Relaxed structures from a DFT study of interstitial C near the interface of amorphous HfO2 on amorphous In3GaZn2O8

They can include metastable forms and reference structures, such as a clean host or a free molecule. Learned potentials proposed many of the starting structures, and made any amorphous part.

A periodic cell (CGa10Hf40In30O160Zn20), relaxed in r2SCAN:
261
Lattice="11 0 0 0 11 0 0 0 26.6804" pbc="T T T"
Zn 6.585 4.909 0.049
O 4.448 5.508 0.233
In 1.925 9.189 0.209
O 4.129 0.136 0.544
O 3.687 8.144 0.599
Ga 0.839 4.091 0.736
O 10.487 5.443 0.902
In 9.654 1.844 0.975
Zn 4.908 1.86 1.072
O 0.558 7.775 1.143
O 6.825 9.762 1.175
O 8.909 7.475 1.698
O 0.985 10.277 1.733
In 10.045 9.405 1.809
O 0.564 2.651 1.922
O 2.009 5.046 1.927
O 6.885 4.999 1.931
In 3.857 6.386 2.033
In 4.735 9.611 1.976
Zn 7.269 0.3 2.307
Zn 7.201 8.107 2.342
O 9.245 0.246 2.444
In 1.841 1.023 2.446
In 8.846 5.293 2.371
O 3.545 2.265 2.49
Ga 0.878 6.451 2.45
O 6.255 2.023 2.598
O 9.124 3.164 2.76
O 5.347 7.673 2.83
Zn 5.836 3.847 2.942
O 2.323 7.307 3.231
O 3.185 10.464 3.211
Zn 2.932 3.864 3.395
O 4.525 5.03 3.635
O 10.634 5.836 3.648
O 5.854 10.605 3.587
Zn 4.515 1.007 3.84
O 10.596 9.067 3.916
Zn 7.808 2.361 3.953
In 10.934 3.485 4.012
In 1.8 9.131 3.975
O 0.683 1.341 4.274
O 8.055 5.736 4.357
O 7.495 8.269 4.389
In 10.027 0.054 4.599
In 5.784 6.586 4.682
In 9.434 7.381 4.695
O 8.093 0.684 4.959
O 1.822 3.841 4.957
In 6.726 9.903 5.374
O 3.597 1.408 5.45
O 7.039 3.118 5.609
O 9.789 3.676 5.713
O 3.941 6.891 5.838
Ga 8.113 4.665 5.891
O 1.957 9.024 6.021
In 1.626 1.475 6.232
In 2.645 5.271 6.279
O 6.36 5.529 6.365
O 4.837 9.691 6.44
O 10.836 0.11 6.561
O 9.855 8.074 6.59
Ga 3.526 8.399 6.781
Ga 4.298 0.43 6.859
Zn 5.506 3.576 6.862
In 7.671 1.454 6.952
Zn 0.362 9.218 7.065
O 7.561 10.357 7.223
O 5.616 1.569 7.421
O 3.832 4.178 7.532
O 8.813 5.379 7.494
O 1.016 5.629 7.477
In 10.576 4.062 7.72
O 2.76 0.418 7.842
O 0.883 2.386 7.982
Ga 9.122 7.137 7.959
O 9.095 2.347 8.114
Zn 6.466 6.039 8.186
In 10.377 0.618 8.583
O 3.063 8.101 8.578
O 6.375 4.049 8.779
O 7.521 7.626 8.762
O 0.583 9.777 8.949
Zn 1.397 6.708 9.047
In 7.063 9.754 9.134
O 10.379 7.064 9.298
Zn 5.436 1.347 9.426
Zn 2.125 2.105 9.433
In 2.693 10.021 9.477
In 4.37 4.457 9.573
O 4.938 10.427 9.621
O 7.299 1.142 9.726
In 8.042 3.359 9.772
O 10.057 4.285 9.836
O 5.355 6.384 9.79
O 9.116 10.048 9.759
O 4.019 2.466 9.942
O 2.695 5.647 10.208
Ga 10.542 8.808 10.312
O 10.47 1.255 10.535
In 3.759 7.391 10.659
O 2.318 0.567 10.777
Ga 9.793 5.953 10.81
O 1.255 7.853 10.803
In 6.998 7.1 11.054
O 1.657 3.043 11.22
O 7.997 5.292 11.177
O 6.596 9.121 11.166
In 8.586 0.584 11.271
O 9.152 7.697 11.368
In 10.618 3.084 11.637
O 3.47 9.183 11.601
Ga 5.102 10.154 11.587
O 8.499 2.713 11.782
Zn 0.775 0.407 11.879
In 3.57 1.976 11.992
O 4.037 4.102 12.13
In 2.045 4.886 12.095
O 10.842 9.71 12.111
O 10.863 5.284 12.207
O 5.428 0.912 12.257
O 5.254 6.839 12.477
In 1.369 8.347 12.822
Zn 8.086 4.261 12.905
O 8.068 10.706 13.043
In 9.135 8.816 13.141
O 10.784 1.524 13.167
Ga 4.987 5.179 13.227
O 2.287 6.502 13.463
O 2.581 1.011 13.595
O 5.168 9.867 13.671
O 6.405 4.162 13.752
O 1.198 3.918 13.957
O 10.678 7.573 13.965
O 7.664 7.69 14.017
Zn 5.802 8.045 13.952
Hf 6.351 0.414 14.197
O 9.232 4.655 14.413
Hf 0.045 5.647 14.394
Zn 3.358 10.382 14.355
Zn 9.741 0.739 14.672
Hf 1.148 2.059 14.695
O 2.232 8.784 14.74
O 5.196 1.944 15.046
O 4.339 5.317 14.995
O 8.062 0.388 15.404
Hf 3.108 6.947 15.384
O 0.438 10.958 15.379
Zn 8.292 6.724 15.507
O 10.382 2.436 15.688
Hf 5.83 3.892 15.707
O 4.864 7.986 15.664
O 1.493 5.846 15.953
O 2.432 2.426 16.233
O 5.815 10.772 16.165
O 7.488 2.784 16.343
O 7.006 5.415 16.345
O 9.989 5.979 16.292
O 3.073 10.764 16.306
Hf 9.223 3.906 16.415
Hf 1.324 9.743 16.62
Hf 4.328 1.238 16.811
O 7.616 7.937 17.022
Hf 5.789 8.945 17.18
Hf 7.777 0.905 17.309
O 4.704 3.391 17.303
O 2.5 7.833 17.33
O 10.781 8.301 17.365
O 0.055 4.086 17.636
Hf 0.585 6.425 17.686
O 9.478 10.657 17.658
Hf 1.935 3.304 17.925
O 5.935 1.263 18.295
O 9.182 2.02 18.321
O 8.555 4.598 18.261
Hf 7.027 6.016 18.304
Hf 9.015 8.789 18.318
O 5.267 7.376 18.386
O 4.468 9.888 18.538
O 7.216 10.015 18.502
O 1.276 10.63 18.463
O 3.339 1.896 18.65
O 2.138 5.168 18.712
O 0.839 2.078 19.122
Hf 10.45 0.515 19.244
Hf 3.511 8.131 19.237
O 5.924 4.824 19.32
Hf 5.229 2.985 19.375
Hf 9.971 3.632 19.446
O 10.603 5.862 19.51
O 8.302 7.151 19.457
O 1.39 7.694 19.712
Hf 2.511 0.593 20.005
O 9.969 9.441 20.025
Hf 5.956 10.705 20.049
O 6.787 2.425 20.514
Hf 1.47 5.763 20.607
O 3.558 6.598 20.579
O 4.514 1.003 20.685
O 2.742 9.628 20.704
O 9.785 1.896 20.771
O 8.749 4.446 20.874
O 5.199 9.074 20.949
O 0.659 0.126 20.968
O 4.203 3.638 21.031
O 0.498 3.971 20.959
Hf 9.255 6.338 21.105
Hf 0.703 9.051 21.198
O 7.449 10.741 21.342
O 2.296 1.869 21.626
O 0.052 6.922 21.904
Hf 0.351 2.133 22
Hf 7.411 3.422 22.038
Hf 4.33 5.428 22.036
O 8.059 7.694 22.006
O 6.356 5.2 22.169
O 2.232 5.611 22.483
Hf 3.962 9.074 22.524
Hf 4.108 2.103 22.56
Hf 8.328 9.618 22.633
O 2.003 8.475 22.813
O 10.354 9.366 22.839
O 4.128 0.008 23.054
O 4.869 7.246 23.117
O 8.666 5.442 23.224
O 6.04 2.38 23.278
O 3.953 4.036 23.493
Hf 7.031 6.675 23.507
O 0.422 0.794 23.603
O 8.591 2.655 23.568
O 0.311 3.294 23.724
Hf 1.264 6.811 23.765
O 7.097 8.786 24.057
O 8.728 10.75 24.337
O 3.205 1.907 24.561
Hf 9.608 4.167 24.576
O 4.051 9.057 24.742
Hf 10.731 10.244 24.741
O 5.747 5.679 24.824
O 10.775 5.916 24.879
O 2.792 6.231 24.997
Hf 3.964 0.055 25.148
Hf 7.121 2.088 25.06
O 6.037 0.236 25.171
Hf 1.067 1.957 25.164
O 0.604 8.321 25.257
O 1.927 10.719 25.438
Hf 3.891 4.098 25.453
O 8.267 6.851 25.516
Hf 4.45 7.197 25.457
O 7.976 3.817 25.772
Hf 7.458 9.945 25.829
O 5.416 2.909 26.149
O 10.795 0.72 26.191
O 10.597 3.213 26.173
O 2.161 3.491 26.24
C 7.229 6.798 26.349
O 6.477 7.851 26.341
Hf 10.194 7.164 26.398
O 9.449 9.224 26.358
O 7.953 1.033 26.628

A periodic cell (CGa10Hf40In30O160Zn20, charge +2), relaxed in r2SCAN:
261
Lattice="11 0 0 0 11 0 0 0 26.6804" pbc="T T T"
Zn 6.936 2.952 0.258
In 1.65 9.299 0.262
C 5.927 5.784 0.36
O 4.963 0.068 0.576
O 4.572 5.379 0.601
Ga 0.796 4.098 0.721
O 3.346 8.139 0.676
In 9.677 1.754 0.928
O 10.496 5.425 0.94
O 6.782 4.781 0.971
Zn 6.743 7.447 1.25
O 0.266 7.849 1.185
Zn 4.764 1.832 1.299
O 8.671 7.267 1.448
O 7.458 9.68 1.424
In 9.569 9.344 1.771
O 0.552 2.638 1.91
In 4.789 9.496 1.894
O 0.648 10.238 1.899
O 1.891 5.081 1.968
In 1.782 0.96 2.139
In 8.708 5.282 2.18
In 3.556 6.507 2.161
Zn 7.183 0.372 2.339
O 6.466 2.313 2.312
Ga 0.589 6.437 2.405
O 9.204 0.408 2.479
O 3.451 2.14 2.634
O 9.073 3.229 2.593
Zn 5.98 4.153 2.816
O 5.264 7.643 2.777
O 3.077 10.355 2.93
O 1.963 7.288 3.337
Zn 2.921 3.834 3.372
O 4.468 5.04 3.538
O 5.746 10.659 3.535
O 10.263 5.942 3.64
In 1.47 9.221 3.709
Zn 7.813 2.424 3.931
In 10.892 3.373 3.918
O 7.401 5.247 3.889
O 10.222 9.095 3.867
Zn 4.168 0.703 3.952
O 0.674 1.262 4.221
In 9.919 0.121 4.526
In 5.652 6.596 4.657
O 1.694 3.981 4.818
In 9.305 7.421 4.782
O 7.309 7.983 4.832
O 7.958 0.657 4.897
In 6.632 9.864 5.309
O 3.469 1.366 5.541
O 9.567 3.507 5.479
O 6.891 3.037 5.602
Ga 7.916 4.619 5.702
O 3.765 6.934 5.678
O 1.824 9.349 5.746
In 1.506 1.204 6.238
In 2.542 5.284 6.233
O 6.288 5.526 6.325
O 4.715 9.718 6.305
O 10.641 0.092 6.512
Ga 3.309 8.496 6.527
O 9.879 8.111 6.612
In 7.568 1.427 6.915
Zn 5.419 3.552 6.87
Ga 4.223 0.404 6.955
Zn 0.367 9.246 7.038
O 8.912 5.463 7.066
O 7.422 10.343 7.179
O 5.53 1.565 7.45
O 3.786 4.272 7.498
O 0.932 5.548 7.452
In 10.481 3.993 7.584
O 2.677 0.309 7.915
O 0.804 2.308 7.905
Ga 9.13 7.09 7.913
O 9.013 2.356 8.028
Zn 6.315 6.076 8.149
O 2.764 8.122 8.246
In 10.258 0.615 8.556
O 7.514 7.535 8.721
O 6.326 4.113 8.756
O 0.468 9.822 8.899
Zn 1.428 6.726 8.974
In 6.998 9.668 9.084
O 10.38 7.034 9.268
Zn 2.094 1.964 9.355
Zn 5.394 1.306 9.459
In 2.603 9.806 9.548
In 4.293 4.478 9.559
O 4.945 10.376 9.583
O 7.269 1.221 9.703
O 9.961 4.275 9.722
O 9.016 10.042 9.719
In 7.965 3.349 9.765
O 5.251 6.442 9.823
O 3.966 2.46 9.877
O 2.629 5.675 10.223
Ga 10.483 8.816 10.262
O 10.399 1.224 10.51
O 1.305 8.041 10.705
O 2.3 0.48 10.754
Ga 9.77 5.917 10.762
In 6.989 7.066 11.008
In 3.753 7.203 11.129
O 6.622 9.092 11.15
O 1.633 2.986 11.169
O 7.979 5.263 11.172
In 8.501 0.566 11.252
O 9.146 7.671 11.329
In 10.586 3.055 11.564
O 3.521 9.168 11.609
Ga 5.137 10.127 11.577
Zn 0.737 0.405 11.833
O 8.486 2.699 11.774
In 3.559 1.929 11.929
O 4.056 4.095 12.075
In 2.023 4.809 12.093
O 10.786 9.714 12.085
O 5.433 0.888 12.227
O 10.851 5.236 12.15
O 5.398 6.786 12.561
In 1.357 8.386 12.789
Zn 8.068 4.23 12.909
O 8.047 10.687 13.032
In 9.128 8.796 13.11
O 10.852 1.541 13.157
O 2.6 6.62 13.181
Ga 4.994 5.109 13.254
O 2.659 1.022 13.605
O 5.217 9.851 13.688
O 6.414 4.118 13.801
O 10.728 7.52 13.864
O 1.261 3.969 13.957
Zn 5.878 8.047 14.047
O 7.734 7.714 14.11
Hf 6.391 0.403 14.224
O 9.22 4.613 14.412
Hf 10.994 5.613 14.373
Zn 3.407 10.383 14.372
Zn 9.829 0.754 14.68
Hf 1.228 2.072 14.687
O 2.253 8.79 14.706
O 4.344 5.31 15.001
O 5.248 1.936 15.103
Hf 3.184 7 15.337
O 8.135 0.421 15.391
O 0.548 10.997 15.401
Zn 8.303 6.728 15.601
O 10.476 2.452 15.672
O 4.918 8.005 15.747
Hf 5.862 3.915 15.768
O 1.52 5.952 15.83
O 2.521 2.391 16.238
O 5.902 10.748 16.205
O 10.03 5.961 16.261
O 7.527 2.807 16.362
Hf 9.284 3.875 16.421
O 6.984 5.45 16.422
O 3.193 10.69 16.359
Hf 1.384 9.751 16.658
Hf 4.392 1.219 16.832
O 7.677 7.939 17.108
Hf 7.869 0.918 17.307
O 2.555 7.815 17.327
Hf 5.879 8.958 17.302
O 4.714 3.46 17.387
O 10.862 8.278 17.355
O 0.206 4.139 17.594
Hf 0.662 6.393 17.651
O 9.583 10.672 17.661
Hf 2.079 3.312 17.93
O 8.686 4.651 18.22
O 5.999 1.296 18.286
O 9.286 2.069 18.257
Hf 7.121 6.005 18.399
O 5.332 7.314 18.434
Hf 9.121 8.806 18.351
O 1.425 10.617 18.507
O 7.318 10.073 18.551
O 3.428 1.867 18.687
O 2.25 5.205 18.748
O 4.642 9.806 18.779
O 0.933 2.107 19.066
Hf 3.542 8.081 19.208
Hf 10.567 0.524 19.258
Hf 5.263 2.982 19.416
Hf 10.123 3.663 19.414
O 6.141 4.757 19.52
O 10.727 5.871 19.531
O 8.38 7.187 19.531
O 1.508 7.717 19.798
O 10.177 9.406 19.958
Hf 2.643 0.566 20.078
Hf 6.274 10.986 20.18
O 6.86 2.239 20.462
O 9.937 1.929 20.687
O 8.773 4.478 20.723
Hf 1.566 5.763 20.658
O 3.742 6.701 20.685
O 4.597 1.065 20.766
O 2.993 9.612 20.81
O 0.776 0.112 21.01
O 0.563 3.984 21.024
O 4.314 3.719 21.117
Hf 9.35 6.335 21.174
O 7.978 10.855 21.152
Hf 0.764 9.029 21.265
O 2.345 1.93 21.631
O 5.846 9.546 21.694
Hf 7.497 3.462 21.889
O 0.173 6.922 21.951
Hf 0.386 2.12 22.058
Hf 4.467 5.509 22.153
O 8.021 7.539 22.15
O 6.441 5.143 22.53
O 2.372 5.604 22.55
Hf 4.122 2.189 22.618
Hf 7.978 9.499 22.563
Hf 4.051 9.236 22.659
O 10.122 9.324 22.747
O 2.051 8.511 22.879
O 6.188 2.273 23.112
O 8.877 2.611 23.145
O 8.918 5.359 23.051
O 4.034 0.147 23.18
O 4.877 7.281 23.43
O 4.18 4.098 23.638
O 0.597 0.636 23.697
O 0.39 3.22 23.798
Hf 7.31 6.529 23.878
Hf 1.445 6.806 23.852
O 8.554 10.839 24.19
O 7.24 8.556 24.352
Hf 7.547 1.646 24.46
O 3.144 1.998 24.547
Hf 9.684 4.212 24.532
Hf 10.474 10.171 24.574
O 3.788 9.3 24.839
O 6.114 0.175 24.884
O 0.022 5.853 24.931
O 2.906 6.224 25.185
O 0.599 8.462 25.233
Hf 4.119 0.306 25.311
Hf 1.102 1.881 25.261
O 7.975 3.427 25.344
O 8.529 6.17 25.431
Hf 4.449 7.529 25.527
Hf 3.861 4.135 25.56
O 5.874 5.792 25.559
Hf 7.29 9.914 26.018
O 10.761 0.53 26.133
O 10.561 3.131 26.201
O 9.29 9.126 26.166
O 5.083 2.691 26.25
O 2.126 3.51 26.289
Hf 10.054 7.109 26.299
O 2.331 0.34 26.482
O 7.87 1.097 26.586
O 5.824 8.616 26.566

A periodic cell (CGa10Hf40In30O160Zn20, charge +1, net moment 1 μB), relaxed in r2SCAN:
261
Lattice="11 0 0 0 11 0 0 0 26.6804" pbc="T T T"
In 1.822 9.19 0.244
O 4.446 5.566 0.307
O 4.174 0.116 0.573
O 3.561 8.143 0.627
Ga 0.817 4.137 0.726
In 9.657 1.898 0.889
O 10.452 5.53 0.895
C 6.321 9.124 0.899
O 7.252 10.019 0.999
Zn 4.868 1.847 1.084
O 0.368 7.85 1.146
O 6.976 5.618 1.648
In 9.915 9.437 1.768
O 0.909 10.298 1.787
O 0.501 2.716 1.942
O 1.924 5.089 1.953
In 3.682 6.409 2.04
In 4.503 9.574 2.135
Zn 5.942 4.157 2.339
O 8.773 7.679 2.283
O 9.214 0.346 2.381
In 1.741 1.066 2.438
O 6.327 2.278 2.42
In 8.9 5.323 2.385
Ga 0.744 6.498 2.408
Zn 7.255 0.469 2.481
O 3.494 2.225 2.511
Zn 6.898 7.573 2.547
O 9.047 3.231 2.736
O 5.048 7.656 3.071
O 2.161 7.39 3.197
O 3.05 10.502 3.325
Zn 3.003 3.858 3.424
O 4.608 4.977 3.46
O 5.768 10.725 3.517
O 10.577 5.868 3.68
Zn 4.351 1.024 3.905
Zn 7.671 2.55 3.962
In 10.911 3.545 4.019
In 1.6 9.172 3.982
O 10.454 9.204 3.953
O 0.626 1.385 4.29
O 7.929 5.658 4.3
In 9.915 0.176 4.563
In 9.223 7.469 4.568
O 7.157 8.107 4.658
In 5.538 6.508 4.833
O 7.946 0.715 4.853
O 1.807 3.916 4.895
In 6.576 9.921 5.36
O 3.511 1.445 5.532
O 6.998 3.11 5.683
O 9.733 3.678 5.697
Ga 8.045 4.68 5.891
O 3.729 6.848 5.887
O 1.836 9.092 6.018
In 1.529 1.369 6.269
In 2.52 5.194 6.387
O 6.264 5.474 6.421
O 4.702 9.697 6.395
O 10.695 0.116 6.541
O 9.771 8.011 6.502
Ga 3.38 8.414 6.773
Ga 4.219 0.427 6.924
In 7.614 1.441 6.938
Zn 5.445 3.546 6.929
Zn 0.205 9.205 7.031
O 7.482 10.358 7.179
O 5.564 1.542 7.439
O 8.723 5.355 7.505
O 0.903 5.6 7.538
O 3.768 4.148 7.598
In 10.484 4.025 7.733
O 2.671 0.372 7.875
Ga 9.072 7.121 7.919
O 0.824 2.365 7.974
O 9.037 2.329 8.106
Zn 6.458 5.997 8.238
In 10.305 0.607 8.597
O 2.994 8.088 8.568
O 7.481 7.624 8.734
O 6.323 4.015 8.823
O 0.494 9.767 8.904
Zn 1.341 6.711 9.079
In 7.008 9.734 9.11
O 10.314 7.064 9.277
Zn 2.072 2.082 9.431
Zn 5.403 1.323 9.462
In 2.598 9.969 9.513
In 4.335 4.436 9.643
O 4.892 10.402 9.595
O 7.267 1.136 9.725
O 9.052 10.047 9.741
In 7.996 3.334 9.8
O 10.001 4.263 9.838
O 5.335 6.363 9.815
O 3.969 2.431 9.932
O 2.658 5.663 10.218
Ga 10.474 8.805 10.3
O 10.421 1.252 10.539
In 3.755 7.378 10.675
O 2.262 0.546 10.776
Ga 9.754 5.943 10.799
O 1.21 7.906 10.768
In 6.975 7.098 11.085
O 6.556 9.111 11.14
O 1.629 3.036 11.208
O 7.965 5.285 11.177
In 8.541 0.57 11.277
O 9.12 7.692 11.365
O 3.435 9.173 11.589
Ga 5.073 10.143 11.583
In 10.59 3.081 11.652
O 8.469 2.698 11.8
Zn 0.73 0.403 11.885
In 3.543 1.958 11.982
O 4.04 4.103 12.083
In 2.026 4.873 12.095
O 10.795 9.711 12.098
O 5.405 0.904 12.231
O 10.847 5.286 12.183
O 5.229 6.844 12.483
In 1.352 8.359 12.805
Zn 8.085 4.266 12.915
O 8.029 10.675 13.033
In 9.12 8.807 13.15
O 10.778 1.526 13.173
Ga 4.976 5.17 13.215
O 2.278 6.509 13.428
O 2.586 1.002 13.591
O 5.16 9.858 13.642
O 6.402 4.174 13.744
O 1.198 3.917 13.94
O 10.677 7.582 13.953
O 7.657 7.654 14.001
Zn 5.802 8.043 13.968
Hf 6.355 0.4 14.194
O 9.254 4.645 14.4
Hf 0.057 5.659 14.384
Zn 3.368 10.377 14.362
Zn 9.765 0.735 14.695
Hf 1.165 2.056 14.693
O 2.237 8.785 14.717
O 5.226 1.951 15.038
O 4.34 5.312 14.978
O 8.083 0.365 15.4
Hf 3.129 6.957 15.359
O 0.471 10.962 15.37
Zn 8.305 6.731 15.518
O 10.41 2.422 15.696
Hf 5.857 3.903 15.708
O 4.883 7.988 15.678
O 1.519 5.853 15.925
O 5.811 10.745 16.124
O 2.481 2.425 16.2
O 7.524 2.787 16.321
O 10.018 5.983 16.27
O 3.096 10.754 16.313
Hf 9.257 3.909 16.399
O 7.026 5.42 16.357
Hf 1.341 9.741 16.62
Hf 4.356 1.236 16.785
O 7.671 7.947 17.025
Hf 5.842 8.952 17.192
Hf 7.836 0.916 17.303
O 4.732 3.425 17.314
O 2.534 7.825 17.296
O 10.819 8.291 17.373
O 0.117 4.099 17.601
Hf 0.628 6.415 17.675
O 9.55 10.654 17.667
Hf 1.988 3.304 17.895
O 5.964 1.274 18.234
O 8.618 4.594 18.237
O 9.228 2.019 18.317
Hf 7.079 5.999 18.327
Hf 9.058 8.784 18.332
O 5.324 7.341 18.37
O 7.273 10.045 18.474
O 1.327 10.609 18.468
O 3.377 1.888 18.625
O 4.545 9.853 18.563
O 2.228 5.159 18.688
O 0.871 2.087 19.085
Hf 10.509 0.515 19.25
Hf 3.557 8.098 19.171
Hf 5.25 2.974 19.369
Hf 10.043 3.632 19.421
O 6.043 4.788 19.412
O 8.382 7.122 19.435
O 10.691 5.833 19.496
O 1.472 7.66 19.665
Hf 2.599 0.575 19.997
O 10.01 9.408 20.079
Hf 6.111 10.84 20.067
O 6.822 2.281 20.435
Hf 1.588 5.737 20.589
O 3.676 6.636 20.592
O 4.558 1.034 20.678
O 2.875 9.598 20.664
O 9.854 1.901 20.769
O 8.782 4.425 20.827
O 0.566 3.979 20.949
O 0.753 0.112 20.951
O 4.322 3.664 21.08
Hf 9.37 6.306 21.104
O 5.45 9.254 21.076
Hf 0.843 9.021 21.156
O 7.725 10.826 21.207
O 2.362 1.917 21.56
Hf 7.437 3.368 21.939
O 0.202 6.904 21.864
O 8.157 7.686 21.94
Hf 0.429 2.144 21.97
Hf 4.484 5.476 22.075
O 6.499 5.159 22.349
Hf 8.553 9.603 22.427
O 2.369 5.553 22.462
Hf 4.107 9.104 22.511
Hf 4.125 2.146 22.587
O 2.14 8.463 22.767
O 10.546 9.327 22.797
O 4.126 0.054 23.064
O 8.931 5.556 23.116
O 4.999 7.27 23.135
O 6.078 2.328 23.192
O 8.558 2.787 23.549
O 0.612 0.802 23.564
O 4.137 4.1 23.586
Hf 7.279 6.739 23.601
O 0.305 3.287 23.701
Hf 1.422 6.799 23.705
O 7.337 8.834 23.979
O 8.957 10.811 24.105
Hf 9.638 4.253 24.533
O 3.195 1.933 24.557
O 4.138 9.107 24.719
Hf 10.92 10.255 24.65
O 0.016 5.85 24.855
Hf 7.03 2.262 25.046
O 5.933 5.952 25.015
O 2.929 6.245 24.978
Hf 4 0.082 25.15
O 6.082 0.312 25.12
Hf 1.101 2.026 25.138
O 0.7 8.307 25.181
O 8.448 6.635 25.448
Hf 3.896 4.201 25.538
Hf 4.516 7.302 25.511
Hf 7.703 10.16 25.517
O 1.982 10.679 25.466
O 8.018 3.901 25.782
O 10.863 0.757 26.141
O 5.37 2.926 26.165
O 10.62 3.283 26.163
Hf 10.218 7.15 26.18
O 2.181 3.515 26.285
O 9.519 9.225 26.263
O 8.092 1.151 26.369
Zn 7.09 5.457 26.448
O 6.317 8.495 26.464
